compound; space group; case; theory; result
HfSnS4; P-3m1; -; PBE+D3(BJ); "a-axis lattice constant 3.636 angstrom; c 11.59 angstrom"
orthorhombic NiGe; Pnma; (100) surface, 7.9 Å film; DFT (PBEsol); "average nearest-neighbor distance 2.349 angstrom; distance between the top and bottom atomic planes of the slab 7.152 angstrom; shortest interatomic distance d_min 2.314 angstrom"
ZrHf₂S₆; C2/m, No. 12; two-dimensional structure, 1-layer slab; SevenNet-l3i5+D3(BJ) (machine-learned potential); cleavage energy 0.38 J m⁻²
In2SbP; P3m1; -; DFT (PBE); volume 31.3 Å3/atom